Q: What does Boltzmann equation in r2SCAN give for wurtzite AlAs (P63mc) (temperature: 300)?
A: The orientationally averaged κ_lat at 300 K from r2SCAN is 85.2 W/(m K), the lattice thermal conductivity along the least conductive direction at 300 K (BTE, r2SCAN) is 84.31 W/(m K), the κL anisotropy (max/min) at 300 K from the r²SCAN phonon BTE is 1.02, the mean relative spectral width of the phonon modes at 300 K from Boltzmann transport theory at the r²SCAN level is 0.29 % and the coherence fraction κC/(κP + κC) at 300 K from r2SCAN BTE calculations is 0.03 %.
Experiment gives AlAs (zincblende, F-43m) a thermal conductivity of 0.8 W/(cm K), or 80 W/(m K).

Task: estimate the hybrid DFT (HSE06) result for MgBe₅N₄ (#10).
Answer: enthalpy of formation -1.1 eV/atom